[r²SCAN] BaZn(SeO3)2 (P21/c): strongest infrared line = 672 cm-1, strongest infrared line's intensity = 1063 km/mol, total infrared intensity = 4469 km/mol, highest polar longitudinal frequency = 864 cm-1
[r2SCAN+rVV10 and r2SCAN] Al2Se3 (Cc, #9): strongest infrared line = 309 cm-1, strongest infrared line's intensity = 371 km/mol, total infrared intensity = 1747 km/mol, highest polar longitudinal frequency = 441 cm-1
[r2SCAN+rVV10 and r2SCAN] Sc2CF2 (P-3m1, #164): strongest infrared line = 438 cm-1, strongest infrared line's intensity = 3571 km/mol, total infrared intensity = 6698 km/mol, highest polar longitudinal frequency = 704 cm-1
[r2SCAN+rVV10 and r2SCAN] WMo2Se6 (P3m1, #156): strongest infrared line = 287 cm-1, strongest infrared line's intensity = 117 km/mol, total infrared intensity = 212 km/mol, highest polar longitudinal frequency = 355 cm-1
[r²SCAN] BaSn2O3 (Cmcm, #63): strongest infrared line = 591 cm-1, strongest infrared line's intensity = 1302 km/mol, total infrared intensity = 4589 km/mol, highest polar longitudinal frequency = 679 cm-1
[r2SCAN and PBEsol+U] PuOBr (P4/nmm, #129): strongest infrared line = 249 cm-1, strongest infrared line's intensity = 1762 km/mol, total infrared intensity = 2259 km/mol, highest polar longitudinal frequency = 528 cm-1
[r²SCAN] SrTiSi3O9 (P-6c2, #188): strongest infrared line = 918 cm-1, strongest infrared line's intensity = 3782 km/mol, total infrared intensity = 14262 km/mol, highest polar longitudinal frequency = 1120 cm-1
[r2SCAN+U and HSE06] 1:2 ordered perovskite Ba3CoTa2O9: strongest infrared line = 213 cm-1, strongest infrared line's intensity = 6353 km/mol, total infrared intensity = 16756 km/mol, highest polar longitudinal frequency = 813 cm-1
[r2SCAN+rVV10 and r2SCAN] VO2F (Pnma): strongest infrared line = 488 cm-1, strongest infrared line's intensity = 2040 km/mol, total infrared intensity = 3757 km/mol, highest polar longitudinal frequency = 1115 cm-1
[r2SCAN and HSE06] Cu3Zn(OH)6Cl2 (R-3m, #166): strongest infrared line = 3454 cm-1, strongest infrared line's intensity = 6675 km/mol, total infrared intensity = 13864 km/mol, highest polar longitudinal frequency = 3541 cm-1
[r²SCAN] RbY(SeO3)Cl2 (P-1, #2): strongest infrared line = 670 cm-1, strongest infrared line's intensity = 975 km/mol, total infrared intensity = 3391 km/mol, highest polar longitudinal frequency = 861 cm-1
[r²SCAN] kurgantaite (SrCaB5O9Cl·H2O): strongest infrared line = 976 cm-1, strongest infrared line's intensity = 2369 km/mol, total infrared intensity = 17132 km/mol, highest polar longitudinal frequency = 3503 cm-1
[r2SCAN+rVV10 and r2SCAN] Ca4Te3S (P2/c, #13): strongest infrared line = 201 cm-1, strongest infrared line's intensity = 539 km/mol, total infrared intensity = 2606 km/mol, highest polar longitudinal frequency = 265 cm-1
[r2SCAN and PBEsol+U] Ba2Cu2CoO2S2 (I4/mmm, #139): strongest infrared line = 293 cm-1, strongest infrared line's intensity = 1772 km/mol, total infrared intensity = 4468 km/mol, highest polar longitudinal frequency = 488 cm-1
[r2SCAN+U and HSE06] Sr2FeRuO6 (C2/m): strongest infrared line = 236 cm-1, strongest infrared line's intensity = 2480 km/mol, total infrared intensity = 15992 km/mol, highest polar longitudinal frequency = 759 cm-1
[r2SCAN+U and HSE06] Sr2CoWO6 (C2/m, #12): strongest infrared line = 316 cm-1, strongest infrared line's intensity = 1446 km/mol, total infrared intensity = 10246 km/mol, highest polar longitudinal frequency = 764 cm-1